DFT results

| Compound | Symmetry | Theory | Elastic constant C33 [GPa] | Elastic constant C44 [GPa] | Poisson's ratio (Hill average) | Vickers hardness (empirical estimate) [GPa] | Longitudinal speed of sound in a polycrystal [km/s] | Transverse speed of sound in a polycrystal [km/s] |
|---|---|---|---|---|---|---|---|---|
| SnSi5 | I-4m2, No. 119 | DFT-PBEsol | 134.1 | 60.90 | 0.241 | 7.736 | 6.802 | 3.973 |